According to HISS, Sc5Ge3 (P63/mcm, no. 193) (+1.6% uniaxial strain along [1-100]) has a N(E) within ~0.4 eV of EF of 0.400 states/eV per atom, an E(ε) − E(0) of 3.278 meV atom⁻¹ and a longitudinal stress in uniaxial tension (+) or compression (−) of 3.247 GPa. According to rMS-RPBEl, Ba4Mg3Li (P4/mmm, no. 123) has a formation energy of -0.03 eV/atom. According to r2SCAN+D3(BJ), α-nitrogen dioxide has a strong optical absorption onset E_onset at 10 μm⁻¹ of 4.211 eV, a reflectance at 589 nm of 10.63 %, a n(589 nm) of 1.968, a 589 nm extinction coefficient of 0.000, a n(193 nm) of 1.737 and a 193 nm extinction coefficient of 1.799. According to MEAM (force field), Cr3Fe (P63/mmc, no. 194) has a C44 of 27.68 GPa, a Poisson's ratio (Hill) of 0.416, a longitudinal wave speed cL in a polycrystal of 5.558 km s⁻¹, a shear sound speed (polycrystalline) of 2.107 km s⁻¹ and a θD from the mean sound velocity of 310.7 K. At the HSE06 level, K2MnF4 (potassium tetrafluoromanganate(II)) (Fmmm, no. 69) shows a theoretical band-gap energy of 4.84 eV. At the r2SCAN level, TiAuGa (P-6m2, no. 187) shows a volume of 16.4 Å³ per atom. At the PBEsol+D3(BJ) level, InGaSe2 (P3m1, no. 156) shows an electron band mass of 0.09 m_e. According to r2SCAN, Ru2Te (P63/mmc, no. 194) has a ρ_calc of 10.32 g/cm^3, a mean distance to the closest neighbouring atom of 2.604 angstrom, a length of lattice vector a of 4.080 angstrom, a length of lattice vector c of 7.364 angstrom and a mean distance d_avg of the 7 nearest atoms from the Ru site of 2.644 angstrom. At the HSE03 level, Co2CrGaO6 (R3, no. 146) (-0.8% biaxial strain in the (0001) plane) shows a net spin moment of 0.30 μB per atom. At the LDA level, IrSeBr (Pmmn, no. 59) (at 2 GPa) shows a volume of 21.3 Å³ per atom. According to MACE-MPA-0 (machine-learned potential), Ag10Au2AlIn3 (Pmmm, no. 47) has a compression modulus of 80 GPa. At the PBEsol+DMFT level, CoPt12Pd3 (P4/mmm, no. 123) shows a theoretical band-gap energy of 0.00 eV. At the PET-OMat-S (machine-learned potential) level, Ru2CoNiAl4 (P4mm, no. 99) shows a compression modulus of 176 GPa. According to MACE-MPA-0+D3(BJ) (machine-learned potential), In3AlAs2Sb2 (P-4m2, no. 115) (+3.6% uniaxial strain along [100], other dimensions held) has an E(ε) − E(0) of 10.27 meV atom⁻¹ and a longitudinal stress in uniaxial tension (+) or compression (−) of 3.010 GPa. According to r2SCAN, InScN2 (P-3m1, no. 164) (P-3m1 order with 25% unlike pairs) has a formation energy of -1.03 eV/atom. According to r2SCAN+rVV10, Mo2WIr3AlGe2 (Pm) (remark: doubtful: it includes the strain energy of another functional's geometry) has a formation energy of -0.07 eV/atom. According to HSE06, Ag2PdSe2 (Immm) has a theoretical band-gap energy of 0.00 eV. According to r2SCAN+D3(BJ), C2H7N3O2 (P-1, no. 2) (at 1 GPa) has a lowest zone-centre optic mode frequency (negative when imaginary) of 79.65 cm^-1. At the SevenNet-l3i5+D3(BJ) (machine-learned potential) level, CsAlSe2 (C2/c) (on the lattice of CsGaSe2) shows a compression modulus of 13 GPa. At the PBEsol level, BaGeTeO6 (P-6c2, no. 188) shows a volume of 14.6 Å³ per atom. At the PET-OMat-S (machine-learned potential) level, Ag5Al2 (I4/mmm, no. 139) (at 5 GPa) shows a volume of 16.2 Å³ per atom. According to r2SCAN+rVV10, C4H10F4GeS2 (P21/c, no. 14) (at 4.5 GPa) (remark: doubtful) has a harmonic average of the effective mass of holes over crystal directions of 7.728 m_e. According to PET-OMat-S (machine-learned potential), Cr4AlGa (P4/nmm, no. 129) has a formation energy of -0.08 eV/atom. At the HSE06 level, NaCaTlSi (F-43m) shows a theoretical smallest valence-to-conduction band gap at the same k-point of 0.372 eV.